DFT results

When B2 InTe is calculated with r²SCAN+rVV10, the B_0 is 46 GPa. When it is measured, the bulk modulus is 90.2 GPa (8-coordinate, high-pressure phase). We ran r²SCAN on Cu6SnSb [P-6m2] and found that its orientationally averaged coefficient of linear thermal expansion α_L at 300 K from fully quasiharmonic r²SCAN calculations is 25.6 10⁻⁶/K and its proportion of the positive part of the thermal expansion coefficient α at 300 K cancelled by phonons with Grüneisen parameter γ < 0, from the r2SCAN functional is 0.00 %. When NiCo3Si8 [Pm-3m] is calculated with r²SCAN, the G is 86 GPa and the Young's modulus is 225 GPa. When TiScN2 [P6_3/mmc] is calculated with r²SCAN, the B_0 is 244 GPa. We ran r²SCAN on Al2SmC2 [Pnma] (remark: 4f moments left out) and found that its magnetic moment per atom is 0.00 μB per atom. We ran r²SCAN on IrTl2LiO6 [P2_1/c] and found that its magnetic moment per atom is 0.20 μB per atom. We ran r²SCAN on the (211) GaLiSi2As4 surface [I-42m] (remark: may be polar) and found that its γ_surf is 0.71 J m⁻². We ran HSE on CuScTe2 [P3m1] and found that its magnetic moment per atom is 0.00 μB per atom.